r2SCAN+rVV10 run on amorphous Si2N2O with 1.7 NH2, 3.4 OH and 3.4 NH per nm², reaction O-H* + BCl3 → O-BCl2* + HCl, 1.18 nm² cell (remark: one patch of a glass that a learned potential made; the slab has a lower form) finished: dTS(B–O) of the bond formed in the reaction = 1.35 Å, dTS(O–H) of the bond cleaved in the reaction = 3.07 Å, dTS(B–Cl) of the bond cleaved in the reaction = 2.61 Å, TS imaginary frequency (lower bound) = 113 cm-1, zero-point energy difference between the transition state and the separated reactants = 0.04 eV